DFT results

We ran DFT (LDA) on the (100) surface of W8Ru (space group I4/mmm) (9.4 Å film) and found that its work function is 3.78 eV.

We ran hybrid DFT (HSE06) on the (10-10) facet of In6MgSn2 (space group P-3m1) (slab thickness = 9.0 Å) and found that its work function is 3.99 eV.

We ran r²SCAN+SOC on the (110) facet of AuPdTi (space group I4mm) (slab thickness = 9.4 Å) and found that its work function is 4.64 eV.

When a (101) thin film of AuIn4Rh (~7 Å slab cut parallel to {111} of the cubic parent structure, with Al occupying the outermost In sites) is calculated with DFT (r2SCAN), the work function is 4.13 eV.

When the (010) surface of Sc6AsS5 (space group C2/m) (11.0 Å film) is calculated with r²SCAN+rVV10, the work function is 2.91 eV.

When the (111) facet of L12 NbRh3 (slab thickness = 4.4 Å) is calculated with HSE12+SOC, the work function is 4.79 eV.

When the (100) facet of CuNb3Ru4 (space group I4/mmm) (slab thickness = 8.8 Å) is calculated with DFT (PBEsol), the work function is 4.62 eV.

We ran vdW-DF2 on the (001) surface of Ag2In (space group I41/amd) (12.6 Å film) and found that its work function is 4.51 eV.

When the (010) facet of NbO8TiW2 (space group Imm2) (slab thickness = 10.3 Å) is calculated with TM, the work function is 4.16 eV.

We ran hybrid DFT (HSE06) on the (100) surface of Ti8In (space group I4/mmm) (13.3 Å film) and found that its work function is 3.19 eV.

When the (001) facet of Ca2N5W2 (space group C2/m) (slab thickness = 22.8 Å) is calculated with hybrid DFT (HSE06), the work function is 2.69 eV.

When the (110) facet of In2NiPd (space group Fm-3m) (slab thickness = 4.5 Å) is calculated with DFT (LDA), the work function is 4.61 eV.

When the (100) surface of ScNi2P2 (space group I4/mmm) (5.6 Å film) is calculated with vdW-DF, the work function is 4.06 eV.

We ran hybrid DFT (HSE06) on the (001) facet of AsNi2Sn (space group Pmmn) (slab thickness = 13.0 Å) and found that its work function is 4.42 eV.

We ran hybrid DFT (HSE06) on the (110) surface of Sc5Ru4Rh (space group P4/mmm) (4.5 Å film) and found that its work function is 3.46 eV.

When the (11-20) facet of BiLa2Te (space group R-3m) (slab thickness = 9.2 Å) is calculated with DFT (r2SCAN), the work function is 3.07 eV.